With HSE06, we obtain for O vacancy near the amorphous La2O3/amorphous SiO2 interface (within non-crystalline La2O3, 0.5 Å from interface no. 1) (remark: one site in one model; shallow levels aren't counted; a nearby site is lower; a lower state of another sort isn't counted; a lower structure may be missing) a lowest-formation-energy charge state with the Fermi level at the valence band edge of amorphous La2O3 of 2 e and a most stable charge state when EF lies at the CBM of a-La2O3 of 0.00 e.